Calculated properties

Formula, Symmetry, System, Functional, Remark, Result
ordered Hf0.5Zr0.5O2, "Pc, no. 7", "defect pair of a substitutional La impurity at the Zr site and a substitutional N impurity at the O site, polar orthorhombic phase, Hf and Zr in alternate (001) planes, charge 0, on the O site with 2 Zr at 2.04 to 2.16 Å and 1 Hf at 2.13 Å, atom: N with 1 O at 1.54 Å, 2 Zr at 2.12 to 2.82 Å, 1 Hf at 2.14 Å and 1 La at 2.44 Å, part of the defect", PBEsol ΔSCF on r²SCAN geometries, such values missed their lab check, core-level N 1s binding-energy shift (relative to N on O's site at charge -1) 2.59 eV
TS3 for Ti–O cleavage by H3PO4 in the TiO2 cluster model Ti(OH)2F-OTi(OH)3 in aqueous solution, -, "3 further explicit waters, etchant at 1 mol/L, a path on which the metal first binds the new group; at this point: Ti-O breaks", ωB97M-V/SMD//B3LYP-D4, the vibrations don't confirm a saddle, Ti-O Wiberg bond order (bond to the leaving group) 0.04; intrinsic atomic orbital charge on the central Ti 1.56 e; intrinsic atomic orbital charge on the leaving O -0.73 e
H_i in a-In-Sn-O (In:Sn = 5:1), -, -, r²SCAN, a learned potential made the glass; not checked against measurements; the RPA puts such levels lower in energy, "standard deviation over samples of the transition level (+1/-1, between each charge's most stable site, counting only the hydride at -1) 0.13 eV"
V_O + N near the interface of a-HfO2 on a-InGa3Zn2O8, -, "a-HfO2 side of interface 1, d = 5.8 Å", HSE, one site in one model; shallow levels aren't counted; the defect moves or rebonds away from this site; includes a wider rearrangement of the stack; a more oxidized form may be more stable, stable charge with the Fermi level at the VBM of amorphous InGa3Zn2O8 5 e
BP (F-43m) with Te on 1.56% of the P sites (6.7×10²⁰ cm⁻³), -, "periodic array of neutral dopants, at the undoped r2SCAN lattice, no spin-orbit coupling", r²SCAN, not checked against measurements, Fermi level above the conduction band edge (undoped host with as many electrons in rigid bands) 0.193 eV; density of states at the Fermi level (undoped host with as many electrons in rigid bands) 5.2e+21 per eV per cm³
Si/Ti-terminated TiSi(210) with one Ti atom 0.8 Å below the surface replaced by Cu, -, axis convention b < c < a, rev-vdW-DF2, this method missed its lab check on pure metals, "substitution energy (Cu taken from solid Cu, Ti returned to solid Ti) 2.01 eV; segregation energy (from the like site 5.1 Å deep, negative if this site is favored) -0.85 eV"
Cl interstitial in low-density amorphous InGaZnO4 (4.75 g/cm³), -, "site where it relaxes to chloride at q = -1, with a Cl–Zn bond of 2.42 Å and a Cl–In bond of 2.66 Å, Fermi level at the CBM, referenced to ½Cl2", r²SCAN, a learned potential made the glass; not checked against measurements; one site in one model; includes a lasting rearrangement of the glass, formation energy (charge -1) -1.61 eV
diffusion of the Si self-interstitial along the coincidence interface of tetragonal MoSi2(110) with N-terminated wurtzite AlN(000-1), -, "4:9 heterointerface supercell, azimuthal angle 0.1°, misfit strain of -2.8% and -3.1% accommodated in AlN", GGA-PBEsol, the same calculation in r2SCAN missed its lab check; an idealized interface, segregation energy from the same defect in bulk MoSi2 (negative if bound) -4.83 eV